compound; symmetry; system; theory; remark; result
disilicon tritelluride; -; neutral Si-on-Te antisite defect (Si_Te) in a sheet, 30 atoms/cell; r2SCAN+SOC; -; DOS within ~0.4 eV of EF 0.297 states/eV per atom
rhombohedral AgCu8; R-3, No. 148; (10-11) slab, 11.3 Å thin film; SG4; doubtful: it includes the strain energy of another functional's geometry; surface energy σ 1.92 J/m²